Simulation summary

In-Zn-O in the amorphous phase (In:Zn at. ratio 2:1), Zn atom (bonded to 4 O; 3.94 Å from the defect) at an O vacancy with one H 3.8 Å away (charge -1; as H on metal; the missing O was bonded to 3 In and 1 Zn; the metals nearest to the vacant site are Zn at 1.8 Å, In at 1.8 Å, In at 2.2 Å, Zn at 2.9 Å and In at 3.2 Å) | DFT-r2SCAN (remark: such values missed their lab check; a learned potential made the glass; it may ionize in a larger cell; metals trap two of the electrons, and in HSE06 such forms are almost never as stable as charge +1) | quadrupole coupling C_Q of ⁶⁷Zn: -15.3 MHz | field-gradient asymmetry η: 0.55
amorphous In-Ga-Zn oxide (In:Ga:Zn = 1:1:2), Zn atom (bonded to 4 O; 3.44 Å from the defect) at an O vacancy (charge 0; the missing O was bonded to 2 Ga and 1 Zn; nearest metals Zn at 1.5 Å, Ga at 1.8 Å, Ga at 2.1 Å, Zn at 3.1 Å and Zn at 3.3 Å) | LAK on r2SCAN geometries (remark: such values missed their lab check; a learned potential made the glass; includes a lasting rearrangement of the glass) | quadrupole coupling C_Q of ⁶⁷Zn: -11.4 MHz
In-Zn-O in the amorphous phase (In:Zn at. ratio 1:5), Zn atom (bonded to 4 O; 3.84 Å from the defect) (the lower in coupling of 2 such) at interstitial H (charge -1; as a hydroxyl; nearest metals Zn at 2.0 Å, Zn at 2.3 Å, Zn at 2.5 Å, Zn at 2.5 Å and Zn at 2.8 Å) | HSE06 on r2SCAN geometries (remark: such values missed their lab check; a learned potential made the glass; it may ionize in a larger cell; metals trap two of the electrons, and in HSE06 such forms are almost never as stable as charge +1) | quadrupole coupling C_Q of ⁶⁷Zn: 14.0 MHz
amorphous mixed oxide of indium, gallium and zinc in the atomic proportions 5:1:3, Zn atom (bonded to 4 O; 2.86 Å from the defect) at an O vacancy (charge +2; the missing O was bonded to 2 In and 2 Zn; nearest metals In at 2.1 Å, Zn at 2.4 Å, In at 2.5 Å, Zn at 2.7 Å and Zn at 2.9 Å) | HSE06 on r2SCAN geometries (remark: such values missed their lab check; a learned potential made the glass; includes a lasting rearrangement of the glass) | quadrupole coupling C_Q of ⁶⁷Zn: 15.8 MHz
Ga-Zn-O in the amorphous phase (Ga:Zn at. ratio 1:2), Zn atom (bonded to 4 O; to 5 O without the defect; 2.26 Å from the defect) at an O vacancy (charge 0; the missing O was bonded to 1 Ga and 3 Zn; nearest metals Ga at 1.4 Å, Zn at 1.6 Å, Zn at 2.2 Å, Zn at 2.3 Å and Zn at 3.2 Å) | LAK on r2SCAN geometries (remark: such values missed their lab check; a learned potential made the glass) | quadrupole coupling C_Q of ⁶⁷Zn: 15.7 MHz
In-Zn-O in the amorphous phase (In:Zn at. ratio 1:2), Zn atom (with a share of the trapped electrons; neighbours O at 1.95, 2.01 and 2.07 Å; nearest metal Zn at 2.53 Å; 1.65 Å from the defect) at an O vacancy (charge 0; the missing O was bonded to 1 In and 3 Zn; nearest metals Zn at 1.5 Å, Zn at 1.7 Å, Zn at 1.8 Å, In at 2.8 Å and In at 2.9 Å) | DFT-r2SCAN (remark: such values missed their lab check; a learned potential made the glass) | quadrupole coupling C_Q of ⁶⁷Zn: 10.0 MHz | field-gradient asymmetry η: 0.53
amorphous mixed oxide of indium, gallium and zinc in the atomic proportions 1:3:6, Zn atom (bonded to 4 O; 3.07 Å from the defect) at an O vacancy holding one H (charge -1; as H on metal; the missing O was bonded to 1 In, 1 Ga and 2 Zn; nearest metals Zn at 1.6 Å, Zn at 1.8 Å, Ga at 2.2 Å, In at 2.3 Å and Zn at 2.6 Å) | HSE06 on r2SCAN geometries (remark: such values missed their lab check; a learned potential made the glass; it may ionize in a larger cell; metals trap two of the electrons, and in HSE06 such forms are almost never as stable as charge +1) | quadrupole coupling C_Q of ⁶⁷Zn: 14.2 MHz
amorphous mixed oxide of indium, gallium and zinc in the atomic proportions 2:1:3, Zn atom (bonded to 5 O; to 6 O without the defect; 2.38 Å from the defect) at an O vacancy (charge +2; the missing O was bonded to 2 In and 2 Zn; nearest metals Zn at 2.1 Å, In at 2.3 Å, In at 2.3 Å, Zn at 2.4 Å and Zn at 3.5 Å) | HSE06 on r2SCAN geometries (remark: such values missed their lab check; a learned potential made the glass) | quadrupole coupling C_Q of ⁶⁷Zn: -22.9 MHz
Ga-Zn-O in the amorphous phase (Ga:Zn at. ratio 1:5), Zn atom (bonded to 4 O at 1.95 to 1.99 Å) (the higher in coupling of 2 such), quenched sample no. 7, free of defects | r2SCAN with semicore states (remark: such values missed their lab check; a learned potential made the glass) | quadrupole coupling C_Q of ⁶⁷Zn: 14.9 MHz
amorphous In-Ga-Zn oxide (In:Ga:Zn = 5:1:6), Zn atom (bonded to 4 O; 3.08 Å from the defect) at interstitial H (charge -1; as a hydroxyl; nearest metals Ga at 2.4 Å, In at 2.5 Å, Ga at 2.5 Å, Zn at 2.6 Å and Zn at 2.6 Å) | HSE06 on r2SCAN geometries (remark: such values missed their lab check; a learned potential made the glass; it may ionize in a larger cell; metals trap two of the electrons, and in HSE06 such forms are almost never as stable as charge +1; includes a lasting rearrangement of the glass; the sign means little, as η is near 1) | quadrupole coupling C_Q of ⁶⁷Zn: 20.1 MHz
Ga-Zn-O in the amorphous phase (Ga:Zn at. ratio 2:1), Zn atom (bonded to 4 O; 2.79 Å from the defect) at interstitial H (charge -1; as H on metal; nearest metals Zn at 1.6 Å, Zn at 1.7 Å, Zn at 2.8 Å, Ga at 3.0 Å and Zn at 3.1 Å) | LAK on r2SCAN geometries (remark: such values missed their lab check; a learned potential made the glass; usually not the lowest form at this charge) | quadrupole coupling C_Q of ⁶⁷Zn: 19.7 MHz
Ga-Zn-O in the amorphous phase (Ga:Zn at. ratio 5:1), Zn atom (bonded to 4 O; 3.21 Å from the defect) at interstitial H (charge -1; as a hydroxyl; nearest metals Ga at 2.4 Å, Ga at 2.6 Å, Zn at 2.7 Å, Ga at 3.0 Å and Ga at 3.2 Å) | DFT-r2SCAN (remark: such values missed their lab check; a learned potential made the glass; metals trap two of the electrons; includes a lasting rearrangement of the glass) | quadrupole coupling C_Q of ⁶⁷Zn: -23.0 MHz | field-gradient asymmetry η: 0.44
amorphous InGaZnO4 (cooled at 3 K/ps), Zn atom (bonded to 4 O; 3.70 Å from the defect) at an O vacancy holding one H (charge -1; as H on metal; the missing O was bonded to 2 In and 1 Zn; nearest metals In at 1.8 Å, In at 1.9 Å, Zn at 2.2 Å, Ga at 3.3 Å and Zn at 3.5 Å) | LAK on r2SCAN geometries (remark: such values missed their lab check; a learned potential made the glass; it may ionize in a larger cell; metals trap two of the electrons, and in HSE06 such forms are almost never as stable as charge +1) | quadrupole coupling C_Q of ⁶⁷Zn: -20.2 MHz
In-Zn-O in the amorphous phase (In:Zn at. ratio 1:3), Zn atom (bonded to 5 O; to 4 O without the defect; 2.28 Å from the defect) at an O vacancy (charge +2; the missing O was bonded to 3 In and 1 Zn; nearest metals In at 2.0 Å, Zn at 2.3 Å, In at 2.4 Å, In at 2.7 Å and In at 3.5 Å) | HSE06 on r2SCAN geometries (remark: such values missed their lab check; a learned potential made the glass; includes a lasting rearrangement of the glass) | quadrupole coupling C_Q of ⁶⁷Zn: 10.9 MHz
amorphous mixed oxide of indium, gallium and zinc in the atomic proportions 4:1:1, Zn atom (bonded to 5 O; to 4 O without the defect; 2.70 Å from the defect) at interstitial H (charge -1; as a hydroxyl; nearest metals Zn at 2.4 Å, In at 2.5 Å, Zn at 2.7 Å, In at 2.8 Å and In at 3.0 Å) | LAK on r2SCAN geometries (remark: such values missed their lab check; a learned potential made the glass; it may ionize in a larger cell; metals trap two of the electrons, and in HSE06 such forms are almost never as stable as charge +1) | quadrupole coupling C_Q of ⁶⁷Zn: 8.8 MHz